Simulation summary

| Compound | Symmetry | Case | Method | Remark | Result |
|---|---|---|---|---|---|
| Sc2Te3 (scandium sesquitelluride) | C2/m | (131) facet, Sc2Te3 termination above Sc2Te3, from the bulk band edges | r2SCAN+rVV10 | - | ionization energy 4.9 eV |
| wolframite-type GaTaO4 | P2/c | V on Ta's site | hybrid DFT (HSE06) | further charges may be stable | transition level above valence band (+4/+2) 0.61 eV; transition level below conduction band (+4/+2) 4.57 eV; transition level above valence band (+2/0) 0.94 eV; transition level below conduction band (+2/0) 4.24 eV; transition level above valence band (0/-1) 2.65 eV; transition level below conduction band (0/-1) 2.54 eV |
| T-YTaO4 | I41/a | interstitial O, in the growth that favours it most | r2SCAN with HSE06 band edges | - | formation energy with Fermi level in mid gap 1.66 eV |
| GaAl2As3 | Cc | (33-1) surface, ending in GaAl2As3 over GaAl2As3, from the bulk band edges | DFT (r2SCAN) | - | ionization energy 5.5 eV |
| half-Heusler LiAlGe | - | Ge_i center | DD-RSH-CAM | further charges may be stable | transition level above valence band (+2/+1) 0.31 eV; transition level below conduction band (+2/+1) 0.05 eV; transition level above valence band (+1/0) 0.34 eV; transition level below conduction band (+1/0) 0.01 eV |
| (100)-oriented LaB2C2 surface | P4/mbm | a half layer of La termination above B | DFT (r2SCAN) | - | work function 1.8 eV |
| BiOBr (bismuthyl bromide) | P4/nmm | - | r2SCAN+rVV10 | - | exfoliation energy 19.6 meV/Å²; exfoliation energy 50 meV/atom; layer ionisation energy 7.56 eV |
| (0001)-oriented PtP2O6F2 surface | P-3 | F termination above P | r2SCAN+rVV10 | - | outer atoms move out from slab middle (F) 0.00 Å |
| (011)-oriented monoclinic wolframite-type cupric tungstate surface | - | O termination above Cu, from the bulk band edges | hybrid DFT (HSE06) | - | electron affinity 4.2 eV |
| vasilite (Pd16S7) | - | (100) facet, S (out of 3 S) termination above 2 Pd and, on the other side, 2 S (out of 3 S) termination above 2 Pd | DFT (r2SCAN) | - | mean surface energy 1.13 J/m²; mean tensile surface stress averaged over directions 1.8 N/m |
| LaAl4 | I4/mmm | (001) surface, ending in half a plane of La over Al | DFT (r2SCAN) | - | surface energy 1.0 J/m2 |
| Cd0.125Zn0.875GeP2 | I-42d | random alloy | hybrid DFT (HSE06) | - | gaps to the conduction edge at other points (zone-boundary point k = (0.5, 0.5, 0)) 2.01 eV |
| Ga7AlAs8 | F-43m | As_Al center | DD-RSH-CAM | further charges may be stable | emission width at 300 K (hole capture at charge 0) 0.21 eV |
| (10-10)-oriented V3AsTe3 surface | P63/m | Te termination above V, from the bulk band edges | hybrid DFT (HSE06) | - | electron affinity 5.2 eV |
| GaAl7N8 | Cm | V_N^{×} center, site 4b at 0.15 0.25 0.17, N-rich | DFT (r2SCAN) | - | defect formation energy 5.8 eV |
| (11-20)-oriented Sr6CaZr(BO3)6 surface | R-3 | O termination above a half layer of Sr and Sr | DFT (r2SCAN) | - | filled surface states above valence top 0.42 eV; tensile surface stress averaged over directions 0.4 N/m |
| (321)-oriented La2NbO5 surface | I4/m | O termination above O and LaNbO, from the bulk band edges | DFT (r2SCAN) | - | ionization energy 5.7 eV |
| (021)-oriented AuAsO4 surface | C2/c | O termination above a half layer of Au and As, from the bulk band edges | hybrid DFT (HSE06) | - | electron affinity 5.4 eV |
| Ba2YTaO6 | I4/m | K on Ba's site | DD-RSH-CAM | further charges may be stable | transition level above valence band (+1/-1) 1.40 eV; transition level below conduction band (+1/-1) 4.92 eV |
| (130)-oriented Li2Tm3Ge3 surface | Cmcm | 2 Li termination above Tm2Ge2 | DFT (r2SCAN) | - | work function 3.6 eV |
| Si (elemental silicon) | - | (Sn_Si + Al_Si) complex | hybrid DFT (HSE06) | Al_Si–Sn_Si(0) may not be converged | transition level above valence band (0/-1) 0.24 eV; transition level below conduction band (0/-1) 0.90 eV |
| (10-11)-oriented SrIrTeO6 surface | P312 | O termination above O and Te and, on the other side, 2 O termination above Ir | DFT (r2SCAN) | - | mean surface energy 0.90 J/m²; mean tensile surface stress averaged over directions 0.9 N/m |
| Cu2HfTe2Se | C2/m | Fe on Hf's site | r2SCAN with HSE06 band edges | further charges may be stable | transition level above valence band (-1/-2) 0.78 eV; transition level below conduction band (-1/-2) 0.10 eV |
| Pb5ZrTi4O15 (PZT 20/80) | Cmm2 | N_O center, site 8f at 0.25 0.35 0.35 | r2SCAN with HSE06 band edges | - | emission width at 300 K (electron capture at charge 0) 0.58 eV |